Calculated properties

With evGW0 from PBE, we obtain for K2Sn2O3 in I2_13 a least direct gap by evGW0 of 2.44 eV.
Calculations on Ca2BiVO6 in Cmcm with r2SCAN yield an energy of formation of -2.6 eV/atom.
With r2SCAN, we obtain for Fe2RhPt in I4/mmm an energy of formation of -0.3 eV/atom.
With r2SCAN, we obtain for BaPtP in P-6m2 a density of 8.30 g/cm³, an energy above competing phases of 73 meV/atom, a cohesive energy of 4.89 eV/atom and a states at Fermi level of 0.45 per eV per atom.
With r2SCAN+D4, we obtain for Si2AsPCl2 in Pm a calculated band gap of 2.4 eV.
With r2SCAN, we obtain for SrMgCd3 in I-4m2 an energy of formation of -0.3 eV/atom.
With r2SCAN, static, by perturbation theory, we obtain for zinc-blende ZnTe a powder-averaged static d of 45.02 pm/V and a largest static d for like polarisations of 61.50 pm/V.
With r2SCAN, we obtain for NbRuAs in F-43m a density of 8.54 g/cm³, an energy above competing phases of -74 meV/atom and a cohesive energy of 5.80 eV/atom.
With r2SCAN, we obtain for SrYS2 in R-3m a density of 4.21 g/cm³, an energy above competing phases of 29 meV/atom and a states at Fermi level of 0.35 per eV per atom.
With r2SCAN+rVV10, we obtain for CsTaTe3 in P6_3/mmc a highest plasma frequency of 1.15 eV and a ratio of the highest to the middle plasma frequency of 1.1.
With r2SCAN, we obtain for Cs3MgH4F in I4/mcm a volume of 23 Å³/atom.
With r2SCAN+rVV10, we obtain for Mg2Ga2Se2S3 in P-3m1 a net moment of 0.0 μB/atom.